First-principles data

r²SCAN run on Mg2GeTiO6 [Cc], on the lattice of Mg2GeSiO6 finished: mean nearest-neighbour (NN) spacing = 1.795 Å, Ti-site bond length averaged over the 4 nearest neighbours = 1.800 Å
GGA-PBEsol run on Si3Sb4 [P63/m] finished: mean atomic volume = 31.4 Å^3/atom
GGA-PBEsol run on vanadium monoselenide (VSe) [P63/mmc] finished: net magnetic moment μ = 1.03 Bohr magnetons per atom
r²SCAN run on Mn6GaSn [P-6m2], +1.6% strain applied along the [0001] axis finished: net magnetic moment μ = 1.60 Bohr magnetons per atom
MACE-MPA-0 (machine-learned potential) run on TiSnPt2S8 [C2/m] finished: mean atomic volume = 21.3 Å^3/atom
revPBE run on rock-salt boron arsenide (remark: doubtful: it includes the strain energy of another functional's geometry) finished: ΔEf = 0.88 eV per atom
AM05 run on CdSn3S3Te [Pmm2] finished: calculated energy gap = 0.00 eV
GGA-PBE run on HfSi5C4Ge2 [Pmm2], +1.6% biaxial strain in the (100) plane finished: N(E) within ~0.4 eV of EF = 0.193 states/eV per atom, mean biaxial stress (tension positive) = 4.239 GPa
PBE+D3(BJ) run on WSSe [Imm2] finished: ΔEf = -0.75 eV per atom
GFN1-xTB (tight binding) run on ordered In0.5Ga0.5N [P3m1], (11-20) plane strained biaxially by -1.5% finished: total energy per atom referenced to zero strain = 3.380 meV atom⁻¹, mean biaxial stress (tension positive) = -2.424 GPa
r²SCAN run on HfV4C3 [P63/mmc], +1% uniaxial strain along [0001] finished: a-axis length = 2.936 Å, lattice constant c = 24.09 Å, crystal density = 7.723 g/cm3, mean nearest-neighbour (NN) spacing = 2.152 Å, d_min(C–first shell) = 2.002 Å, maximum first-shell bond length around carbon = 2.097 Å
r²SCAN run on CuAl3 [P4/mmm] finished: mean atomic volume = 14.6 Å^3/atom
GGA-PBEsol run on cobalt (Co) [Fm-3m], ferromagnetic finished: a-axis length = 3.462 Å, crystal density = 9.433 g/cm3, mean nearest-neighbour (NN) spacing = 2.448 Å [expt.: Co (fcc (β), Fm-3m): a = 3.55 Å (293 K); Co (fcc, Fm-3m): density = 8.8 g/cm³ (298 K)]
r²SCAN run on FeCoPdNi [Pmmm] (remark: doubtful) finished: mean magnitude of the group velocity on the Fermi surface = 5.183 10⁵ m/s
PET-OMat-S (machine-learned potential) run on Li2CuTeS3I [Cm], (010) plane strained biaxially by +1% finished: mean atomic volume = 24.4 Å^3/atom
GGA-PBEsol run on CuAu-type In0.5Ga0.5P finished: calculated minimum direct energy gap = 0.906 eV [expt.: In0.5Ga0.5P (alloy, F-43m): band gap = 1.85 eV (direct)]
PET-OMAD-S+D3(BJ) (machine-learned potential) run on ordered GaSe0.125S0.875 [P3m1] (remark: without LO-TO splitting) finished: top zone-centre optical mode = 363 cm⁻¹
r²SCAN run on TaSbSe5 [I4mm] finished: N(E) within ~0.2 eV of EF = 0.445 states/eV per atom
WC run on Zr2HfO6 [I4/mmm] finished: calculated energy gap = 3.33 eV
DFT-LDA run on ordered BiIn0.5Ga0.5O3 [P-6m2] finished: mean atomic volume = 14.2 Å^3/atom
r²SCAN run on vanadium mononitride (VN) [Fm-3m], P = 9 GPa finished: DOS at the Fermi level = 0.781 states/eV per atom, mean magnitude of the group velocity on the Fermi surface = 4.823 10⁵ m/s
GGA-PBEsol run on PtSi [P63/mmc] finished: N(E) within ~0.2 eV of EF = 0.361 states/eV per atom, mean magnitude of the group velocity on the Fermi surface = 8.733 10⁵ m/s
PBE+D3(BJ) run on ZrVS4 [P-3m1], (0001) plane strained biaxially by +1% finished: out-of-plane strain ε⊥ for the (0001) orientation = -0.395 %
r²SCAN run on ordered Sn0.625Si0.375 [P-43m] (remark: doubtful: the gap is so narrow that the bands may be crossed or inverted) finished: calculated minimum direct energy gap = 0.127 eV
GGA-PBE run on VF2Cl [P4/mmm], (110) plane strained biaxially by +1.5% finished: N(E) within ~0.2 eV of EF = 0.866 states/eV per atom, mean magnitude of the group velocity on the Fermi surface = 1.617 10⁵ m/s, spin polarization ratio near the Fermi energy = 100 %, largest local spin magnetic moment μ_spin = 1.810 Bohr magnetons, total energy per atom referenced to zero strain = 3.548 meV atom⁻¹, mean biaxial stress (tension positive) = 1.842 GPa
HSE run on CdCrO4 [I41/amd] finished: calculated minimum direct energy gap = 3.505 eV
WC run on Ba3SnTi2O9 [P4/mmm], P = 8 GPa finished: mean atomic volume = 12.6 Å^3/atom
DFT-LDA run on GaAlSb2 [Cm], +1.6% biaxial strain in the (001) plane finished: total energy per atom referenced to zero strain = 4.328 meV atom⁻¹, mean biaxial stress (tension positive) = 1.531 GPa
PBE+D3(BJ) run on cinnabar (HgS) [P3221] finished: lowest ω_opt(Γ) (< 0 if imaginary) = 33.97 cm⁻¹
GGA-PBE run on GaAl2As3 [I-4m2], +1% biaxial strain in the (001) plane (remark: without LO-TO splitting) finished: top zone-centre optical mode = 368 cm⁻¹
PW91 run on WTeO6 [P4cc] (remark: doubtful: it includes the strain energy of another functional's geometry) finished: ΔEf = -1.15 eV per atom
GGA-PBE run on Na2NbSbO6 [R3] finished: mean atomic volume = 13.5 Å^3/atom